DFT results

hybrid DFT (HSE06) run on KLiPtSe3 [C2/m, monoclinic] finished: calculated least direct gap = 1.44 eV
DFT (PBE) run on NbNiAs [Pnma] finished: net magnetic moment = 0.00 μB/atom
DFT (r2SCAN) run on ScNiAl [P-62m, hexagonal], no spin finished: volume = 15.7 Å³/atom
DFT (r2SCAN) run on Gd6CoCuCd [Immm, orthorhombic] finished: formation energy = -0.14 eV/atom
DFT (r2SCAN) run on Rb2BiO3 [C2, monoclinic] finished: density = 6.26 g/cm³, energy above competing phases = 57 meV/atom, cohesive energy = 3.41 eV/atom
r²SCAN+rVV10 run on HgCdSe2 [C2/c, monoclinic] finished: net magnetic moment = 0.00 μB/atom
r²SCAN+rVV10 run on TlLuMgS3 [P2_1/m, monoclinic] finished: net magnetic moment = 0.00 μB/atom
r²SCAN+U run on NiGaF6 [P-1, triclinic] finished: density = 4.56 g/cm³, energy above competing phases = 35 meV/atom
DFT (r2SCAN) run on lithium zinc phosphate (LiZnPO4) [R3, rhombohedral] finished: formation energy = -2.33 eV/atom
DFT (r2SCAN) run on BaPd3Si2 [P6/mmm, hexagonal] finished: formation energy = -0.67 eV/atom
DFT (r2SCAN) run on Ca2TeSe [P6_3/mmc, hexagonal] finished: density = 4.06 g/cm³, energy above competing phases = 34 meV/atom, cohesive energy = 4.33 eV/atom
DFT (r2SCAN) run on SrNiGe [Pnma, orthorhombic] finished: formation energy = -0.55 eV/atom
r²SCAN+rVV10 run on Cu2TeSe3 [P6_3cm, hexagonal] finished: formation energy = -0.03 eV/atom
DFT (PBE) run on Pd3Sn7Sb2 [P-3m1, trigonal] finished: formation energy = -0.26 eV/atom
DFT (r2SCAN) run on Sr2MnRuO6 [I4/mmm] finished: largest atomic moment = 3.09 μB, magnetisation = 0.00 T, size of the spin polarisation at Fermi level = 0.0 %, lead of parallel spins over the best other order = -49 meV per magnetic atom
r²SCAN+rVV10 run on K6HgCl8 [Fm-3m, cubic] finished: density = 2.53 g/cm³, energy above competing phases = 19 meV/atom, cohesive energy = 3.11 eV/atom
DFT (r2SCAN) run on La2CoN [P-3m1, trigonal] finished: density = 6.52 g/cm³, energy above competing phases = 75 meV/atom, cohesive energy = 5.07 eV/atom, states at Fermi level = 0.56 per eV per atom
hybrid DFT (HSE06) run on MgIn2F4 [I4/mmm, tetragonal] finished: calculated least direct gap = 3.43 eV
r²SCAN+rVV10 run on TiSnF8 [Amm2] finished: net magnetic moment = 0.00 μB/atom
DFT (r2SCAN) run on CaPtHg2 [Cmcm] finished: density = 11.83 g/cm³, energy above competing phases = 20 meV/atom, cohesive energy = 2.76 eV/atom, states at Fermi level = 0.41 per eV per atom
DFT (PBE) run on Nd3Ni2B2N3 [I4/mmm] (remark: 4f moments left out) finished: net magnetic moment = 0.00 μB/atom
DFT (r2SCAN) run on Na2Br3Cl [R-3m, rhombohedral] finished: net magnetic moment = 0.00 μB/atom
hybrid DFT (HSE06) run on calcite-type aluminum orthoborate [R-3c, rhombohedral] finished: net magnetic moment = 0.00 μB/atom
DFT (r2SCAN) run on KMo2Se2 [P-6m2, hexagonal] finished: volume = 27.3 Å³/atom
DFT (PBE) run on Th5OsAs4 [P4/nmm, tetragonal] finished: net magnetic moment = 0.00 μB/atom
DFT (r2SCAN) run on SrRuNbO6 [P-31m] finished: net magnetic moment = 0.00 μB/atom
r²SCAN+U run on LiMoF4 [Pbcn, orthorhombic] finished: density = 4.18 g/cm³
DFT (r2SCAN) run on Sr2InRuO6 [P4_2/n, tetragonal] finished: volume = 13.0 Å³/atom
DFT (r2SCAN) run on CsClF2 [I4/mcm, tetragonal] finished: net magnetic moment = 0.00 μB/atom
r²SCAN+rVV10 run on KLiWCl6 [Pmmm, orthorhombic] finished: formation energy = -1.46 eV/atom
r²SCAN+rVV10 run on EuCu4As2 [R-3m] finished: formation energy = -0.46 eV/atom
DFT (PBE) run on La2SCl2 [P-3m1, trigonal] finished: calculated band gap = 0.00 eV